| formula | symmetry | case | theory | remark | result |
|---|---|---|---|---|---|
| amorphous In-Zn oxide (In:Zn = 1:5) | - | O atom (bonded to 3 Zn; to 4 Zn without the defect; 2.31 Å from the defect) at an O vacancy holding one H (charge +1; as H on metal; the missing O was bonded to 4 Zn; nearest metals Zn at 1.9 Å, Zn at 2.0 Å, Zn at 2.2 Å, Zn at 2.3 Å and Zn at 2.7 Å) | r2SCAN | not checked against measurements; a learned potential made the glass; without the cell's charged background, about 0.2 eV higher per unit of positive charge; with the core hole its sign may differ | O 1s binding energy shift in the initial-state approximation, relative to the O mean in the pristine film -0.17 eV; initial-state oxygen 1s core-electron binding energy minus that of the same atom without the defect -0.16 eV |
| SiH$_3$CH$_3$* → SiH$_2$CH$_3$* + H* step on Si-terminated NbSi$_2$(10$\bar{1}$2) at a CH$_3$ precoverage of 7.8 nm⁻² | - | periodic surface cell of 1.53 square nanometres | RPBE//rev-vdW-DF2 | the barrier may be far too high, as the path may not begin at the reactant's lowest pose; the surface itself rearranges; the layer rearranges into a higher form than its reference, and a lower one may exist; may include a further rebuilding of the surface; it binds differently on the clean surface | coverage-induced shift of the transition-state energy from its clean-surface value, both relative to the gas phase 1.32 eV |
| Cp adsorbed on Al/Cu-terminated η2-CuAl(001) (axes b < c < a) | - | - | RPBE//rev-vdW-DF2 | the same calculation in rev-vdW-DF2 missed its lab check | formation energy w.r.t. CH$_4$(g) + H$_2$(g) 6.16 eV |
| intermediate in the aqueous cleavage of the Si-C bond of SiF3-C6H5 (a cluster model of a low-k film, as made or after a plasma) by HF | - | 3 further explicit waters, etchant at 1 mol/L, associative path; at this point: adduct | B3LYP-D4/C-PCM | - | Si-C bond distance (bond to the leaving group) 1.864 Å |
| single Ir adatom at a B-type step on Ir(111) with Al in every other edge site | - | - | transition-state theory on RPBE with r²SCAN+rVV10's prefactor | the same calculation in r2SCAN+rVV10 missed its lab check on barriers; the adatom is metastable, as it's lower once it enters or rearranges the surface; the added element's arrangement is assumed; the prefactor is assumed, and may be tenfold off | exchange rate per path for step descent at 25 °C 5.3e+08 s⁻¹; exchange rate per path for step descent at 100 °C 2.8e+09 s⁻¹; exchange rate per path for step descent at 250 °C 1.9e+10 s⁻¹; exchange rate per path for step descent at 400 °C 5.5e+10 s⁻¹ |
| clean MgO(100) | - | band of the symmetric Si-C stretch of CH3 bonded to Si (mixed with the Si-C stretch of CH3 bonded to Mg and Si; one mode per cell) at the reacting site after the step SiMe3(NMe2) → SiMe3* + NMe2*, slab model with a cell area of 1.4 nm² | rev-vdW-DF2 | such values missed their lab check in r2SCAN+rVV10; the product may have lower forms | band position (harmonic approximation) 619 1/cm |
| a-SiO$_2$ with a surface fluorine concentration of 4.1 at./nm² | - | etch step (*O)3SiF + HF(g) + H2O(g) → (*O)2SiF2 + *OH + H2O(g) (HF breaking the Si-O back bond, with H2O as the proton's relay), attack on the 1.64 Å bond of the Si with pre-reaction bonds to F (1.56 Å) and O (1.61, 1.62, 1.64 Å), in a cell of 1.45 nm² | HSE06-D3(BJ)//r²SCAN+rVV10 with a ωB97M-V cluster correction | not checked against measurements; one patch of a glass that a learned potential made; one site of one small amorphous model; the surface is metastable, as it has a lower form | coadsorption energy E$_{coads}$ of both reactant molecules (negative = bound) -0.94 eV; ΔE$_{rxn}$ with reactants and products at infinite separation -1.19 eV; final-state energy relative to the separated reactants (products still adsorbed) -1.75 eV; desorption energy of the gas-phase product 0.56 eV |
| cubic In$_2$O$_3$ | - | molybdenum on the indium site complexed with aluminum on the indium site, lowest formation energy configuration for each q | r2SCAN | the supercell may bias an open shell's anisotropy; not checked against measurements | lowest (most negative or least positive) strain derivative of the formation energy among defect orientations, (001) biaxial tension, charge state +2, Fermi level at the valence band maximum 81 meV/%; (dE_f/dε_∥)_max over orientations, (001) biaxial strain, tension positive, q = +2, E$_F$ = E$_{VBM}$ 153 meV/%; strain derivative of the defect formation energy for uniaxial stress along [110] (tensile strain positive), charge state +2, E$_F$ at the VBM, minimum over defect orientations 13 meV/%; max. dE_f/dε over orientations (uniaxial stress ∥ [110], tensile ε > 0, q = +2, E$_F$ = E$_{VBM}$) 82 meV/% |
| amorphous In-Ga-Zn oxide (In:Ga:Zn = 1:4:1) | - | O atom (bonded to 1 In, 1 Ga and 1 Zn at 1.81 to 2.17 Å), defect-free, quenched sample 5 | LAK on r²SCAN geometries | such values missed their lab check; a learned potential made the glass | ¹⁷O NMR quadrupolar coupling parameter C_Q -3.50 MHz |
| two-layer MoSSe stack with atomic planes Se, Mo, S, S, Mo, Se from bottom to top, in the intermediate stacking halfway between AbA BcB and AbA CaC | - | -2% equibiaxial strain, bottom-up stacking notation, uppercase anions | rev-vdW-DF2 | not checked against measurements; sensitive to the choice of valence shells | energy measured from that of the AbA BcB registry 16.45 meV per unit cell; interlayer spacing d (between the facing atomic planes) 3.124 Å |
| Ru(0001) covered by a quarter monolayer of hcp-hollow O in a (2×2) structure | - | band of the scissor of CH2 bonded to C and two Ru (mixed with the antisymmetric deformation of CH3 bonded to C; one mode per cell) at the reacting site after the step ZnEt2 → ZnEt* + Et*, slab model with a cell area of 1.0 nm² | PBEsol | not checked against measurements; the product may have lower forms | out-of-plane IR intensity per cell 3.6 km/mol |
| reaction Al(C2H5)3* → Al(C2H5)2* + C2H5* on Al-terminated γ-TiAl(110) precovered with 8.8 Cl per nm² | - | periodic surface cell of 1.37 square nanometres | rev-vdW-DF2 | this method missed its lab check on clean surfaces' barriers; the surface itself rearranges; counts from the reactant's rearranged layer; the top may be too high, as its layer is in a higher form than the reactant's; the search may have missed a lower arrangement of the layer; may include a further rebuilding of the surface; the layer is metastable; any barrier to entering the layer is left out | E$_a$,app (from the gas-phase reactant) -0.25 eV |
| N dopant at the O site of amorphous Ga-Zn-O with cation ratio Ga:Zn = 1:2 | - | parent site O, CN = 4: Ga (1.85 Å), Zn (2.01, 2.01, 2.10 Å) | HISS | a learned potential made the glass; not checked against measurements, and a related check on crystals missed; a single hole may be bound too weakly; one site in one model; may include the glass's own relaxation | donor level (+/0) below E$_c$ 2.01 eV; acceptor level (0/-) below E$_c$ 2.13 eV; donor level (+/0) above E$_v$ 1.69 eV; acceptor level (0/-) above E$_v$ 1.56 eV |
| Ge(100)-(2×1) slab fully I-capped at the dimers, one I per dimer atom | - | etch step (*Ge)2(*GeI)GeI + HF(g) → (*Ge)2(*GeI)GeF + HI(g) (HF replacing I), in-plane supercell area: 1.28 nm2 | transition-state theory on HSE06-D3(BJ)//r²SCAN+rVV10 with a CCSD(T) cluster correction | r2SCAN+rVV10 missed its lab check on barriers | log10 of the pseudo-first-order rate constant in s⁻¹ per free site, from the gas at 1 Torr and 25 °C -20.0; log10 of the pseudo-first-order rate constant in s⁻¹ per free site, from the gas at 1 Torr and 250 °C -10.1; log10 of the pseudo-first-order rate constant in s⁻¹ per free site, from the gas at 1 Torr and 600 °C -4.7; base-10 logarithm of the forward rate constant in s⁻¹ at 25 °C, with the adsorbed state as the initial state -13.6 |
| the reaction SiF2N(CH3)2* → SiFN(CH3)2* + F* on Si-terminated ZrSi2(021) (axes c < a < b) | - | - | optB88-vdW//rev-vdW-DF2 | not checked against measurements | reaction energy relative to isolated adsorbed species, without coadsorbate interactions 0.15 eV |
| aqueous oxidation of the Si-B bond of SiH2(OH)-BH3⁻ (a cluster model of boron-doped silicon) by H2O2 with F⁻ | - | concerted oxidation pathway, 3 extra explicit waters, 1 mol L⁻¹ pre-associated etchant | ωB97M-V/SMD//B3LYP-D4 | this method missed its lab check; continuum solvation is poor at so high a charge | electronic energy change on forming the reactant complex from the isolated reactants -33.2 kJ/mol; electronic energy of the transition state relative to the separated reactants (Si-O forms, B-O forms, Si-B breaks, O-O breaks and H transfer) 89.0 kJ/mol; electronic energy ΔE of the product complex referenced to the free reactants -525.7 kJ/mol |
| hydroxylated hexagonal La$_2$O$_3$(0001) with a surface OH concentration of 10.0 × 10¹⁴ cm⁻² | - | C atom (bonded to H and 2 C; one of 5 alike) of intact adsorbed aniline, at a coverage of 0.83/nm² | PBEsol ΔSCF on r²SCAN+rVV10 geometries | not checked against measurements; one of several forms of this termination; the surface is metastable, as it has a lower form; a bond of the surface opens; a little less sure, as it converged slowly | core-level C 1s binding-energy shift relative to C bonded to H and 2 C in gaseous aniline, a mean over 5 such atoms -1.05 eV |
| Al4Sb3As | P-43m | Cl on Sb's site, an ordered alloy | HSE06 | - | distance between Cl and its nearest neighbor Al in the +2 charge state 2.44 Å; Cl dopant offset from the lattice site at q = +2 0.40 Å; distance between Cl and its nearest neighbor Al in the 0 charge state 2.35 Å; Cl dopant offset from the lattice site at q = 0 1.07 Å |
| net reaction TiF$_4$(g) + 4SiCl$_4$(g) + 8H$_2$(g) = TiSi$_2$(s) + 2SiF$_2$(g) + 16HCl(g) | - | - | optB88-vdW//rev-vdW-DF2 | this method missed its lab check, putting depositions too far uphill | ZPE-uncorrected reaction energy (electronic energies only) 14.93 eV; Gibbs free energy change at 200 °C for gaseous reactants and products each at 1 bar 10.79 eV; Gibbs free energy change at 300 °C for gaseous reactants and products each at 1 bar 9.94 eV; Gibbs free energy change at 400 °C for gaseous reactants and products each at 1 bar 9.10 eV |
| a-Ni$_2$Si | - | melt-quenched, ferromagnetic initial moments | PBEsol | a learned potential made the glass | Si-to-closest-Si separation (typ.) 2.71 Å; typical Si→Ni NN distance 2.23 Å; Ni-to-closest-Ni separation (typ.) 2.44 Å |
| a-Al$_2$O$_3$ with OH coverage of 7.2 nm⁻² | - | Ti atom (bonded to 4 O, and to O of the surface) of intact adsorbed Ti(OiPr)4, at a coverage of 0.45/nm² | r²SCAN+rVV10 | one small patch, and a learned potential made the glass; the surface is metastable, as it has a lower form; a bond of the surface opens | smallest bond length d(Ti–O) 1.75 Å; max. Ti-O bond distance 1.99 Å; length of the Ti-O bond to the substrate 2.28 Å; z coordinate relative to the highest non-hydrogen atom of the slab without adsorbate 0.4 Å |
| CO adsorbed on GaAs(100)-(2×2), ending in As dimers with one H each | - | coverage 0.78 per nm², intact | r²SCAN+rVV10 | - | Q$_{Bader}$(adsorbate), net -0.03 e; vacuum level shift ΔE$_{vac}$ due to adsorption 0.00 eV |
| InGaZnO$_4$ | P2/m | zinc antisite on the gallium site complexed with nitrogen on the oxygen site, cation-ordered model, O sublattice site surrounded by 2 Ga + 2 Zn at 1.99 Å on average, spin moment 2 μB at charge +2 and 1 μB at charge +1, higher-energy local minimum at charge +1 | HISS | one charge is never the lowest (negative U) | total mass-weighted distortion ΔQ (+2/+1) 3.38 amu^½ Å; largest atom displacement on changing charge state, +2/+1 0.21 Å |
| gaseous GaMe2(NMe3) | - | name: dimethyl(trimethylamine)gallium | binary-encounter-Bethe (BEB) theory on G0W0 levels//ωB97X-D3(BJ) | not checked against measurements | electron energy at the peak of the ionisation cross section 72 eV |